{"compound": "amorphous SiO2 with 4.1 OH per nm²", "system": "reaction O-H* + HfCl4 → O-HfCl3* + HCl at a full inhibitor layer of CF3COOH (bound by CF3COOH + OH* → C2O2F3* + H2O; 3.4 per nm²), 1.45 nm² cell", "method": "rev-vdW-DF2//r²SCAN+rVV10", "remark": "not checked against measurements; one patch of a glass that a learned potential made; the slab has a lower form", "apparent barrier (transition state vs. separated reactants) [eV]": 0.82, "transition-state energy relative to the adsorbed state [eV]": 1.34, "TS energy on the inhibited surface relative to that on the uninhibited surface, each at its best site [eV]": 1.28, "energy change of reaction from isolated reactants to adsorbed products [eV]": 0.80, "ΔE_rxn (separated reactants → separated products) [eV]": 0.69}
{"compound": "amorphous Al2O3 with 7.2 OH per 100 Å² of surface", "system": "reaction W(CO)6 → W(CO)5* + CO at a full inhibitor layer of aniline (bound by aniline + OH* → C6H6N* + H2O; 4.5 per nm²), 1.11 nm² cell", "method": "ωB97M-V//r²SCAN+rVV10", "remark": "not checked against measurements; from a constrained structure, not a true saddle; one patch of a glass that a learned potential made; the slab has a lower form", "apparent barrier (transition state vs. separated reactants) [eV]": 6.74, "transition-state energy relative to the adsorbed state [eV]": 7.15, "TS energy on the inhibited surface relative to that on the uninhibited surface, each at its best site [eV]": 6.16}
{"compound": "bare TiN(100)", "system": "reaction HfCl4 → HfCl4* (between the inhibitors) at a full inhibitor layer of acetylacetone (enol) (bound by Hacac → C5H7O2* + ½ H2; 3.4 per nm²), less one molecule per cell,, 1.78 nm² cell", "method": "optB88-vdW//r²SCAN+rVV10", "remark": "not checked against measurements; the top may be a constrained point on the way into the layer", "apparent barrier (transition state vs. separated reactants) [eV]": -0.94}
{"compound": "hydrogenated amorphous silicon carbide (SiC:H) with 42% H (modelled as Si40C44H60)", "system": "reaction Si-CH3 + HF → Si-F + CH4 of one molecule with one Si-CH3 bond, lowest found in a search over such bonds", "method": "r²SCAN+rVV10", "remark": "barely checked against measurements; the glass is a bond-switching model; probably about 0.2 eV too low, to judge by coupled cluster on molecules", "energy of the transition state with respect to the separated reactants (free molecule and glass) [eV]": 1.10}
{"compound": "pristine Ru(0001)", "system": "reaction [C11H19O2]* + Ru(tmm)(CO)3 → [C11H19O2]Ru(tmm)(CO)2* + CO (Ru(tmm)(CO)3 = tricarbonyl(trimethylenemethane)ruthenium) at a full inhibitor layer of 2,2,6,6-tetramethyl-3,5-heptanedione (enol) (bound by Hthd → C11H19O2* + ½ H2; 1.9 per nm²), 1.57 nm² cell", "method": "r²SCAN+rVV10", "remark": "not checked against measurements; an unconfirmed saddle", "apparent barrier (transition state vs. separated reactants) [eV]": 1.66, "transition-state energy relative to the adsorbed state [eV]": 2.26}
{"compound": "pristine W(110)", "system": "reaction SiH3(NiPr2) → SiH2(NiPr2)* + H* (SiH3(NiPr2) = (diisopropylamino)silane) at a full inhibitor layer of aniline (bound by aniline → C6H6N* + ½ H2; 2.0 per nm²), less one molecule per cell,, 1.48 nm² cell", "method": "optB88-vdW//r²SCAN+rVV10", "remark": "not checked against measurements; other bonds change too", "apparent barrier (transition state vs. separated reactants) [eV]": -3.55, "energy change of reaction from isolated reactants to adsorbed products [eV]": -3.88}
{"compound": "Cu2O(100) slab with 5.6 bridge-bonded OH per nm² (native Cu oxide model)", "system": "reaction Hf(NMe2)4 → Hf(NMe2)3* + NMe2* (Hf(NMe2)4 = tetrakis(dimethylamido)hafnium) at a full inhibitor layer of ethanol (bound by EtOH + OH* → C2H5O* + H2O; 5.6 per nm²), 1.43 nm² cell", "method": "r²SCAN+rVV10", "remark": "not checked against measurements; a surface atom is drawn up, over an unknown barrier; from a constrained structure, not a true saddle", "apparent barrier (transition state vs. separated reactants) [eV]": 3.48, "transition-state energy relative to the adsorbed state [eV]": 4.07}
{"compound": "amorphous silicon oxycarbide with 9% C and no H (modelled as Si42C10O64)", "system": "reaction Si-C + H2O → Si-OH + H-C of one molecule with one Si-C bond, at one 1.89 Å bond picked as typical, with the attacked Si bonded to 3 O and 1 C, and the leaving C to 4 Si at angles of 107°, 114° and 117° to the bond", "method": "r²SCAN+rVV10", "remark": "barely checked against measurements; the glass is a bond-switching model; probably about 0.2 eV too low, to judge by coupled cluster on molecules", "energy of the transition state with respect to the separated reactants (free molecule and glass) [eV]": 2.37, "barrier height from the molecule's lowest-energy configuration adjacent to the bond [eV]": 2.57}
{"compound": "Si52N56H16 supercell representing Si-rich amorphous SiN:H with 13 at% H", "system": "reaction Si-N + HF → Si-F + H-N of one molecule with one Si-N bond, at one 1.75 Å bond picked as typical, with the attacked Si bonded to 4 N, and the leaving N to 3 Si at angles of 118° and 127° to the bond", "method": "r²SCAN on r²SCAN+rVV10 geometries", "remark": "barely checked against measurements; the glass is a bond-switching model; probably about 0.2 eV too low, to judge by coupled cluster on molecules; the attacked bond doesn't fully break; a higher saddle may lie on the way", "energy of the transition state with respect to the separated reactants (free molecule and glass) [eV]": 1.18, "barrier height from the molecule's lowest-energy configuration adjacent to the bond [eV]": 1.64}
{"compound": "Si44O66 model of amorphous SiOₓ with x = 1.5", "system": "reaction Si-O + H2O → Si-OH + H-O of one molecule with one Si-O bond, lowest found in a search over such bonds", "method": "r²SCAN+rVV10", "remark": "barely checked against measurements; the glass is a bond-switching model; probably about 0.2 eV too low, to judge by coupled cluster on molecules", "energy of the transition state with respect to the separated reactants (free molecule and glass) [eV]": 0.41}
{"compound": "amorphous HfO2 with 6.7 OH per nm²", "system": "reaction O-H* + Hf(NMe2)4 → O-Hf(NMe2)3* + HNMe2 (Hf(NMe2)4 = tetrakis(dimethylamido)hafnium) at a full inhibitor layer of CF3COOH (bound by CF3COOH + OH* → C2O2F3* + H2O; 4.2 per nm²), less one molecule per cell,, 1.19 nm² cell", "method": "rev-vdW-DF2//r²SCAN+rVV10", "remark": "not checked against measurements; from a constrained structure, not a true saddle; one patch of a glass that a learned potential made", "apparent barrier (transition state vs. separated reactants) [eV]": -0.06, "transition-state energy relative to the adsorbed state [eV]": 0.65, "TS energy on the inhibited surface relative to that on the uninhibited surface, each at its best site [eV]": 1.61}
{"compound": "amorphous SiOₓ with x = 1.75 (modelled as Si40O70)", "system": "reaction Si-O + H2O → Si-OH + H-O of one molecule with one Si-O bond, lowest found in a search over such bonds", "method": "rev-vdW-DF2 on r²SCAN+rVV10 geometries", "remark": "barely checked against measurements; the glass is a bond-switching model; probably about 0.2 eV too low, to judge by coupled cluster on molecules", "energy of the transition state with respect to the separated reactants (free molecule and glass) [eV]": 0.34}
{"compound": "a-SiBCN containing 8 at.% H (Si28B24N54C8H10 cell)", "system": "reaction B-C + H2 → B-H + H-C of one molecule with one B-C bond, at one 1.42 Å bond picked for a low product, with the attacked B bonded to 1 N and 1 C, and the leaving C to 1 B and 2 Si at angles of 117° and 125° to the bond", "method": "r²SCAN+rVV10", "remark": "barely checked against measurements; the glass is a bond-switching model; other bonds change too; this glass's gap and easiest reactions may be those of defects; probably about 0.2 eV too low, to judge by coupled cluster on molecules; the attacked bond doesn't fully break", "energy of the transition state with respect to the separated reactants (free molecule and glass) [eV]": 1.24, "barrier height from the molecule's lowest-energy configuration adjacent to the bond [eV]": 1.43}
{"compound": "amorphous WO3 with 4.1 OH/nm² (model of the native oxide on W)", "system": "reaction O-[C3H9Si]* + Ru(EtCp)2 → O-Ru(EtCp)* + [C3H9Si]EtCp (Ru(EtCp)2 = bis(ethylcyclopentadienyl)ruthenium) at a full inhibitor layer of (dimethylamino)trimethylsilane (bound by SiMe3(NMe2) + H* → SiC3H9* + C2H7N; 2.7 per nm²), less one molecule per cell,, 1.46 nm² cell", "method": "r²SCAN+rVV10", "remark": "not checked against measurements; from a constrained structure, not a true saddle; one patch of a glass that a learned potential made", "apparent barrier (transition state vs. separated reactants) [eV]": 4.89, "transition-state energy relative to the adsorbed state [eV]": 5.79}
{"compound": "amorphous Si3N4 surface with 4.3 NH2 nm⁻² and 4.3 NH nm⁻²", "system": "reaction [C2H3O2]* + Mo(CO)6 → [C2H3O2]Mo(CO)5* + CO at a full inhibitor layer of acetic acid (bound by AcOH + NH2* → C2H3O2* + NH3; 4.3 per nm²), 1.16 nm² cell", "method": "rev-vdW-DF2//r²SCAN+rVV10", "remark": "not checked against measurements; its edge-sharing tetrahedra may be unusually reactive; one patch of a glass that a learned potential made; the slab has a lower form", "apparent barrier (transition state vs. separated reactants) [eV]": 0.88, "transition-state energy relative to the adsorbed state [eV]": 1.39, "energy change of reaction from isolated reactants to adsorbed products [eV]": 0.61, "ΔE_rxn (separated reactants → separated products) [eV]": 0.35}
{"compound": "pristine Mo(110)", "system": "reaction [C3H5O]* + MoCl5 → Cl* + [C3H5O]MoCl4* at a full inhibitor layer of acetone (bound by acetone → C3H5O* + ½ H2; 4.6 per nm²), 1.54 nm² cell", "method": "rev-vdW-DF2//r²SCAN+rVV10", "remark": "not checked against measurements; the top may be a constrained point on the way into the layer", "apparent barrier (transition state vs. separated reactants) [eV]": -1.13}
{"compound": "La2Si2O7 in the amorphous state", "system": "reaction La-O + H2O → La-OH + H-O of one molecule with one La-O bond, at one 2.16 Å bond picked for a low transition state, with the attacked La bonded to 6 O, and the leaving O to 3 La at angles of 127° and 138° to the bond", "method": "r²SCAN on r²SCAN+rVV10 geometries", "remark": "barely checked against measurements; a learned potential made the glass; probably about 0.2 eV too low, to judge by coupled cluster on molecules; the search is unsure in glasses with a metal; the attacked bond doesn't fully break; a higher saddle may lie on the way", "energy of the transition state with respect to the separated reactants (free molecule and glass) [eV]": -0.49}
{"compound": "disordered RuO2 layer on Ru(0001), with 3.8 OH per nm² (a model of ruthenium's native oxide)", "system": "reaction [C2H3O2]* + Ru(tmm)(CO)3 → [C2H3O2]Ru(tmm)(CO)2* + CO (Ru(tmm)(CO)3 = tricarbonyl(trimethylenemethane)ruthenium) at a full inhibitor layer of acetic acid (bound by AcOH + OH* → C2H3O2* + H2O; 3.8 per nm²), 1.57 nm² cell", "method": "optB88-vdW//r²SCAN+rVV10", "remark": "not checked against measurements; an unconfirmed saddle; its electronic state is in doubt; one patch of a glass that a learned potential made", "apparent barrier (transition state vs. separated reactants) [eV]": 0.96, "transition-state energy relative to the adsorbed state [eV]": 1.98}
{"compound": "amorphous MoO3 with 4.1 OH per nm² (a model of molybdenum's native oxide)", "system": "reaction O-H* + MoCl5 → O-MoCl4* + HCl at a full inhibitor layer of 3-hexyne (bound by hexyne + H* → C6H11*; 2.7 per nm²), 1.46 nm² cell", "method": "rev-vdW-DF2//r²SCAN+rVV10", "remark": "not checked against measurements; a higher saddle may lie on the way; from a constrained structure, not a true saddle; one patch of a glass that a learned potential made; the products lie above the transition state", "apparent barrier (transition state vs. separated reactants) [eV]": 0.06, "TS energy on the inhibited surface relative to that on the uninhibited surface, each at its best site [eV]": 0.27}
{"compound": "(0001) surface of wurtzite CoO bearing 5.7 bridging OH groups per square nanometre, representing cobalt native oxide", "system": "reaction [C5H7O2]* + HfCl4 → Cl* + [C5H7O2]HfCl3* at a full inhibitor layer of acetylacetone (enol) (bound by Hacac + OH* → C5H7O2* + H2O; 2.8 per nm²), 1.40 nm² cell", "method": "r²SCAN+rVV10", "remark": "not checked against measurements; from a constrained structure, not a true saddle", "apparent barrier (transition state vs. separated reactants) [eV]": -1.72, "transition-state energy relative to the adsorbed state [eV]": 0.52}
{"compound": "pristine Cu(111)", "system": "reaction Ru(EtCp)2 → Ru(EtCp)* + EtCp* (Ru(EtCp)2 = bis(ethylcyclopentadienyl)ruthenium) at a full inhibitor layer of pyridine (bound by pyridine → C5H4N* + ½ H2; 4.7 per nm²), 1.48 nm² cell", "method": "rev-vdW-DF2//r²SCAN+rVV10", "remark": "not checked against measurements; a surface atom is drawn up, over an unknown barrier; from a constrained structure, not a true saddle", "apparent barrier (transition state vs. separated reactants) [eV]": 3.61, "transition-state energy relative to the adsorbed state [eV]": 4.15, "TS energy on the inhibited surface relative to that on the uninhibited surface, each at its best site [eV]": 3.51}
{"compound": "amorphous SiO2 with one OH group per six Si atoms (Si36O75H6 model)", "system": "reaction Si-O + NH3 → Si-NH2 + H-O of one molecule with one Si-O bond, at one 1.62 Å bond picked for a low product, with the attacked Si bonded to 4 O, and the leaving O to 2 Si at an angle of 152° to the bond", "method": "rev-vdW-DF2 on r²SCAN+rVV10 geometries", "remark": "barely checked against measurements; the glass is a bond-switching model; probably about 0.2 eV too low, to judge by coupled cluster on molecules", "energy of the transition state with respect to the separated reactants (free molecule and glass) [eV]": 0.59, "barrier height from the molecule's lowest-energy configuration adjacent to the bond [eV]": 1.35}
{"compound": "m-ZrO2(-111) hydroxylated with 4.5 bridging OH nm⁻²", "system": "reaction aniline → NHPh* + H* (by N-H scission), 1.33 nm² cell", "method": "HSE06-D3(BJ)//r²SCAN+rVV10", "remark": "r2SCAN+rVV10 missed its lab check on barriers", "apparent barrier (transition state vs. separated reactants) [eV]": -0.90}
{"compound": "amorphous TiO2 with 4.1 OH per 100 Å² of surface", "system": "reaction [C4H9S]* + Ru(tmm)(CO)3 → [C4H9S]Ru(tmm)(CO)2* + CO (Ru(tmm)(CO)3 = tricarbonyl(trimethylenemethane)ruthenium) at a full inhibitor layer of butanethiol (bound by BuSH + OH* → C4H9S* + H2O; 2.7 per nm²), less one molecule per cell,, 1.46 nm² cell", "method": "optB88-vdW//r²SCAN+rVV10", "remark": "not checked against measurements; from a constrained structure, not a true saddle; one patch of a glass that a learned potential made", "apparent barrier (transition state vs. separated reactants) [eV]": 0.19, "transition-state energy relative to the adsorbed state [eV]": 0.97}
{"compound": "organosilicate glass (SiCOH) with CH3/Si = 1 (Si22C22O33H66 model)", "system": "reaction Si-O + HCl → Si-Cl + H-O of one molecule with one Si-O bond, at one 1.63 Å bond picked as typical, with the attacked Si bonded to 3 O and 1 C, and the leaving O to 2 Si at an angle of 145° to the bond", "method": "r²SCAN+rVV10", "remark": "barely checked against measurements; the glass is a bond-switching model; probably about 0.2 eV too low, to judge by coupled cluster on molecules", "energy of the transition state with respect to the separated reactants (free molecule and glass) [eV]": 1.28, "barrier height from the molecule's lowest-energy configuration adjacent to the bond [eV]": 1.77}
{"compound": "amorphous Si2N2O", "system": "reaction Si-N + HF → Si-F + H-N of one molecule with one Si-N bond, at one 1.75 Å bond picked as typical, with the attacked Si bonded to 4 N, and the leaving N to 3 Si at angles of 109° and 121° to the bond", "method": "r²SCAN on r²SCAN+rVV10 geometries", "remark": "barely checked against measurements; a learned potential made the glass; probably about 0.2 eV too low, to judge by coupled cluster on molecules; the attacked bond doesn't fully break", "energy of the transition state with respect to the separated reactants (free molecule and glass) [eV]": 1.68, "barrier height from the molecule's lowest-energy configuration adjacent to the bond [eV]": 1.92}
{"compound": "organosilicate glass (SiCOH) with two methyl groups to three Si (modelled as Si27C18O45H54)", "system": "reaction Si-O + H2S → Si-SH + H-O of one molecule with one Si-O bond, mean over 3 typical bonds", "method": "rev-vdW-DF2 on r²SCAN+rVV10 geometries", "remark": "barely checked against measurements; the glass is a bond-switching model; probably about 0.2 eV too low, to judge by coupled cluster on molecules", "energy of the transition state with respect to the separated reactants (free molecule and glass) [eV]": 1.84, "barrier height from the molecule's lowest-energy configuration adjacent to the bond [eV]": 2.04}
{"compound": "bare Pt(111)", "system": "reaction MoCl5 → MoCl4* + Cl* at a full inhibitor layer of trimethoxy(propyl)silane (bound by Si(nPr)(OMe)3 → SiC6H15O3* + ½ H2; 1.8 per nm²), 1.67 nm² cell", "method": "r²SCAN+rVV10", "remark": "not checked against measurements; the inhibitors move aside, over an unknown barrier; the top may be a constrained point on the way into the layer", "apparent barrier (transition state vs. separated reactants) [eV]": -1.30, "TS energy on the inhibited surface relative to that on the uninhibited surface, each at its best site [eV]": 1.80}
{"compound": "bilayer-stepped 4H-SiC(000-1):H surface", "system": "reaction SiH2(g) + H* → SiH3* (insertion in a surface bond) at a surface Si atom at a step's edge, 2.62 nm² cell", "method": "r²SCAN+rVV10", "remark": "not checked against measurements; a structure isn't fully relaxed", "apparent activation energy (TS relative to the separated reactants) [eV]": -0.99}
{"compound": "Si4O5N2 in the amorphous state", "system": "reaction Si-O + H2O → Si-OH + H-O of one molecule with one Si-O bond, lowest found in a search over such bonds", "method": "rev-vdW-DF2 on r²SCAN+rVV10 geometries", "remark": "barely checked against measurements; a learned potential made the glass; probably about 0.2 eV too low, to judge by coupled cluster on molecules", "energy of the transition state with respect to the separated reactants (free molecule and glass) [eV]": 0.17}